Calculated properties

A two-dimensional crystal of Ge4 Se3 Te1 was studied in HSEsol, where its theoretical electronic band gap equals 1.11 eV.
Within HSE06+D3(BJ), Al2 Sr2 Te5 (No. 164) is found to have a theoretical electronic band gap of 0.88 eV.
Au2 Ba1 Mg2 (No. 139) (under uniaxial strain of -0.75% in the [001] direction) was studied in HSE06, where its theoretical electronic band gap equals 0.00 eV.
Within evGW@r2SCAN, C8H26Al2N4 (No. 2) is found to have a theoretical electronic band gap of 6.87 eV.